[RPBE] MoAg (Cmmm, orthorhombic): formation energy per atom = 0.5 eV/atom
[MACE-MPA-0+D3(BJ) (machine-learned potential)] In3P2As (Cc, monoclinic): formation energy per atom = -0.2 eV/atom
[DFT (PBE)] ordered Zr0.5Ti0.5Si (Pmm2, orthorhombic): formation energy per atom = -0.5 eV/atom
[DFT (PBEsol)] La2TiMoN4 (P-6m2, hexagonal): formation energy per atom = -1.2 eV/atom
[PBE+U] Gd10CoSn3 (P6_3/mmc, hexagonal): formation energy per atom = -0.4 eV/atom
[DFT (PBEsol)] CdTiO3 (cadmium titanate) (R3c, rhombohedral): formation energy per atom = -2.3 eV/atom; vs observed: CdTiO3 (phase not stated): formation enthalpy -1231 kJ/mol, or -2.5513 eV/atom (298 K)
[PBE+U] Rb6Co2O5 (P42/mnm): formation energy per atom = -1.4 eV/atom
[MS2] Sn2TiS6 (C2/m, monoclinic) (remark: doubtful: it includes the strain energy of another functional's geometry): formation energy per atom = -0.8 eV/atom